{"formula": "BaScCuSe₃", "sg": "P2₁/m", "xc": "r²SCAN", "cell parameter a [Å]": 8.525, "b lattice parameter [Å]": 4.050, "length of lattice vector c [Å]": 9.155}
{"formula": "YZrB₄(112̄0) surface", "sg": "P6/mmm", "case": "4.8 Å slab", "xc": "GGA-PBEsol", "workfunction [eV]": 3.7}
{"formula": "In₃Al₅P₆Sb₂", "sg": "Cm", "xc": "MS1", "near-Fermi-level density of states (DOS, window half-width ≈ 0.4 eV) [states/eV per atom]": 0.075}
{"formula": "MgBi₂O₄", "sg": "C2/m", "xc": "HSEsol", "calculated minimum vertical band gap [eV]": 3.668}
{"formula": "Ti₂NbWCo₂", "sg": "I4/mmm", "xc": "GGA-PBEsol", "average volume per atom [Å³/atom]": 14}
{"formula": "Ti₂Fe₄AlGa", "sg": "Pmma", "case": "hafnium incorporated on the titanium sublattice (Hf_Ti) (14-fold site), 25% Hf substitution", "xc": "r²SCAN+rVV10", "remark": "doubtful", "near-Fermi-level density of states (DOS, window half-width ≈ 0.4 eV) [states/eV per atom]": 0.590, "degree of spin polarisation around E_F [%]": -20.50, "net spin magnetic moment per cell [μ_B]": 11.46, "maximum site-projected spin moment [μ_B]": 2.296}
{"formula": "Li2AlGaSe4", "sg": "Pc", "xc": "GGA-PBEsol", "electron effective mass [m₀]": 0.27}
{"formula": "Zn₄In₄PO₉", "sg": "Cm", "case": "near pair", "xc": "HISS", "calculated maximum bandgap in the neighbourhood of the Fermi energy [eV]": 1.397, "calculated energy gap between occupied and unoccupied states [eV]": 1.397}
{"formula": "NaCuBrI(112̄0) surface", "sg": "P3m1", "case": "6.5 Å slab", "xc": "r²SCAN", "E_vac − E_VBM [eV]": 5.5}
{"formula": "Hg₃Se₂Cl₂", "sg": "I2₁3", "case": "bismuth incorporated on the selenium sublattice (Bi_Se), 1 in every 8 substituted", "xc": "PBEsol+D3(BJ)", "net spin magnetic moment per cell [μ_B]": 1, "maximum site-projected spin moment [μ_B]": 0.294}
{"formula": "Na4CdAs2", "sg": "R-3m", "case": "(11-20) surface, 5.1 Å film", "xc": "GGA-PBEsol", "calculated minimum vertical band gap [eV]": 0.889}
{"formula": "Zr5Pt3", "sg": "P63/mcm", "case": "Hf substituting for Zr (8-fold site), 1 in 20", "xc": "GGA-PBEsol", "substitution energy E_sub [eV]": 0.0}
{"formula": "HfPdZn₄(101) surface", "sg": "P4/mmm", "case": "11.5 Å slab", "xc": "LDA", "near-Fermi-level density of states (DOS, window half-width ≈ 0.2 eV) [states/eV per atom]": 0.532}
{"formula": "Cu₂ZnSiS₃Se(010) surface", "sg": "Cm", "case": "3.7 Å slab", "xc": "GGA-PBEsol", "surface energy γ [J m⁻²]": 0.6}
{"formula": "Sr₇Au₃", "sg": "P6₃mc", "case": "neutral strontium vacancy (V_Sr) (site 2 of 3), supercell of 40 atoms, under strontium-rich conditions", "xc": "HSE", "remark": "doubtful: it includes the strain energy of another functional's geometry", "defect formation enthalpy ΔH_f [eV]": 1.5}
{"formula": "ZrPbO₄(110) surface", "sg": "I4₁/a", "case": "7.4 Å slab", "xc": "HSE", "E_vac − E_VBM [eV]": 7.2}
{"formula": "Ru₂AuAl₃", "sg": "P4/mmm", "xc": "r²SCAN+SOC", "near-Fermi-level density of states (DOS, window half-width ≈ 0.2 eV) [states/eV per atom]": 0.215}
{"formula": "Al4PAs3", "sg": "I-42m", "xc": "r²SCAN", "cell parameter a [Å]": 5.626, "length of lattice vector c [Å]": 11.26}
{"formula": "GaMoO₄F", "sg": "P4/nmm", "xc": "r²SCAN", "formation energy [eV atom⁻¹]": -2.3}
{"formula": "Mg₂Au₃Cu(010) surface", "sg": "Cmmm", "case": "6.7 Å slab", "xc": "GGA-PBEsol", "near-Fermi-level density of states (DOS, window half-width ≈ 0.2 eV) [states/eV per atom]": 0.382}
{"formula": "CsLiSeO₄(110) surface", "sg": "F4̄3m", "case": "11.5 Å slab", "xc": "GGA-PBEsol", "surface energy γ [J m⁻²]": 0.2}
{"formula": "YIrGe(110) surface", "sg": "Pnma", "case": "5.4 Å slab", "xc": "r²SCAN", "near-Fermi-level density of states (DOS, window half-width ≈ 0.2 eV) [states/eV per atom]": 0.473}
{"formula": "AlGa₃P₄S₁₂Se₄", "sg": "P1", "xc": "r²SCAN", "mass density [g/cm³]": 3.089, "mean nearest-neighbour distance [Å]": 2.116, "cell parameter a [Å]": 8.001, "b lattice parameter [Å]": 8.898, "length of lattice vector c [Å]": 9.916, "mean bond length at the Al site for 4-fold coordination [Å]": 2.306}
{"formula": "InAl₂P₃", "sg": "P3m1", "case": "zinc incorporated on the aluminum sublattice (Zn_Al) (site 4 of 4), 1 in every 16 substituted", "xc": "r²SCANh", "calculated energy gap between occupied and unoccupied states [eV]": 0.000}